Calculated properties

Calculations on the reaction MoH2(EtCp)2* + O* → MoH2(cyclo[C(CHCH3)CHCHCHCH])(EtCp)* + OH* on Mo(110) precovered with 9.1 O per nm² (1.75 nm² cell) with RPBE//rev-vdW-DF2 (remark: the clean surface's cell may differ in width) yield a transition-state energy relative to that on the clean surface, both referenced to the gas phase of 2.14 eV.
With RPBE//rev-vdW-DF2, we obtain for the reaction Ru(C2H5)Cp(CO)2* → Ru(C2H4)Cp(CO)2* + H* on Ru(10-15) precovered with 1.8 (Cp) per nm² (in-plane cell area 1.69 nm²) (remark: the barrier may be far too high, as the path may not begin at the reactant's lowest pose; it binds differently on the clean surface) a transition-state energy relative to that on the clean surface, both referenced to the gas phase of 0.27 eV.
With RPBE//rev-vdW-DF2, we obtain for the reaction Ir(CH2CHCH2)(CO)3* → Ir(CH2CHCH)(CO)3* + H* on Ir(211) precovered with 7.7 CO per nm² (1.82 nm² cell) (remark: only an estimate, as no saddle converged; it binds differently on the clean surface) a transition-state energy relative to that on the clean surface, both referenced to the gas phase of 2.62 eV.
With rev-vdW-DF2, we obtain for (CH3)2NNH2* → N(CH3)2* + NH2* on NH-precovered Rh(111) (7.9 NH/nm²) (in-plane cell area 1.01 nm²) (remark: this method missed its lab check on clean surfaces' barriers; the layer rearranges into a higher form than its reference, and a lower one may exist; it binds differently on the clean surface) a transition-state energy relative to that on the clean surface, both referenced to the gas phase of 1.97 eV.